{"compound": "amorphous SiO2 with a surface F coverage of 4.1 nm⁻²", "system": "etch step (*O)SiF3 + HF(g) + NH3(g) → *OH + NH3(g) + SiF4(g) (HF breaking the last Si-O back bond, with NH3 as the proton's relay; once the site has reacted with 1 HF), Si center with bond distances of 1.56, 1.57 and 1.57 Å to F and 1.61 Å to O before reaction, 1.61 Å bond cleaved, 1.45 nm² simulation cell", "method": "HSE06-D3(BJ)//r²SCAN+rVV10 with a CCSD(T) cluster correction", "remark": "not checked against measurements; one patch of a glass that a learned potential made; one site of one small amorphous model; the surface is metastable, as it has a lower form", "E(separated products) − E(separated reactants) [eV]": -0.19, "energy change on forming the adsorbed products from the separated reactants [eV]": -1.18, "E_des (both gaseous products together) [eV]": 0.98}
{"compound": "W(CH3)Cl5* + H* -> WCl5* + CH4* on W (110)", "method": "RPBE//rev-vdW-DF2", "remark": "this method puts whole depositions too far uphill", "surface reaction energy ΔE, each adsorbate in its own cell [eV]": -2.62}
{"compound": "the reaction Al(C2H5)Cl* → AlCl* + C2H5* on Al/Ir-terminated IrAl(110)", "method": "rev-vdW-DF2", "remark": "this method puts whole depositions too far uphill", "surface reaction energy ΔE, each adsorbate in its own cell [eV]": -0.20}
{"compound": "otherwise clean Ge(001)-2×1", "system": "reaction SiH2CH3* → SiH2* + CH3* (decomposition of an adsorbed fragment; the group's CH3 moves to a surface Ge atom that is two bonds from its site, and its Si atom bonds to a surface Ge atom that is two bonds from its site) at the two atoms of one dimer (Ge-SiH2CH3 and Ge-H), 2.56 nm² cell", "method": "rev-vdW-DF2//r²SCAN+rVV10", "remark": "not checked against measurements; a state with two lone dangling bonds may have a lower, spin-polarized form", "E_rxn [eV]": 0.59}